A surface Ga atom (bonded to 3 As, and to P of the adsorbate; 0.5 Å below the adsorbate-free surface's top heavy atom) beside intact adsorbed PH3 on clean GaAs(110) (coverage 0.74 per nm²) was studied in r2SCAN+rVV10, where its Ga-As bond length (min) equals 2.43 Å, its Ga-As bond length (max) equals 2.45 Å and its bond length between surface Ga and adsorbate P equals 2.48 Å.

A surface Ga atom (bonded to 2 As, and to 2 F of the adsorbate; 0.2 Å below the adsorbate-free surface's top heavy atom) beside reacted ClF3 (split into Cl (on As and In), F (on Ga), F (on In) and F (on Ga and In)) on bare In0.5Ga0.5As(110) (coverage 0.69 per nm²) was studied in r2SCAN+rVV10 (remark: the alloy is an ordered stand-in; other products may be lower), where its Ga-As bond length (min) equals 2.39 Å, its Ga-As bond length (max) equals 2.45 Å, its distance from Ga to the nearest F atom of the adsorbate equals 1.79 Å and its max. Ga-F bond length (substrate-adsorbate) equals 1.90 Å.